| crystal | system | functional | remark | decadic logarithm of the ZPVE-corrected rate constant of the reverse reaction in s⁻¹ at 125 °C | decadic logarithm of the ZPVE-corrected rate constant of the reverse reaction in s⁻¹ at 400 °C |
|---|---|---|---|---|---|
| SiO<sub>2</sub>/Si<sub>0.75</sub>Ge<sub>0.25</sub>(001) strained to Si | Si dangling bond (backed by two Si and one Ge, a centre of the Pb family) near the interface, 0.9 Å into the Si0.75Ge0.25 from interface 1, total charge 0, reaction: Si• + NH3 → Si-NH2 + H | r²SCAN+rVV10 + transition-state theory with a kT/h prefactor | one path at one site in one model; the bonds that change differ from those named; the released atom ends up bonded, not free; may include a change elsewhere in the stack; the products have a lower arrangement; not checked against measurements | 7.3 | 9.8 |
| a regular Si-N bond near the interface of nitrided SiO2 on Si(001) | 1.5 Å into the amorphous SiO2 from interface 1, total charge 0, reaction: Si-N + H2 → Si-H + H-N | HISS + transition-state theory with a kT/h prefactor | one path at one site in one model; may include a change elsewhere in the stack; not checked against measurements | -12.3 | -1.8 |
| an O vacancy near the interface of amorphous SiO2 on amorphous InGaZnO4 (model 2) | 3.2 Å into the amorphous InGaZnO4 from interface 1, total charge +2, reaction: H in the O vacancy + H on a nearby anion → the vacancy + H2 | r²SCAN + transition-state theory with a kT/h prefactor | one path at one site in one model; the products have a lower arrangement; the end differs between HSE06 and r2SCAN; not checked against measurements | 10.5 | 11.7 |
| near-interface Si dangling-bond defect backed by one N and two C at nitrided SiO₂ on 4H-SiC(112̄0) | 0.6 Å into the 4H-SiC from interface 2, total charge -1, reaction: Si-H → bare Si + H in a nearby bond | HSE06 + transition-state theory with a kT/h prefactor | one path at one site in one model; the bonds that change differ from those named; this method missed its lab check | 10.8 | 11.9 |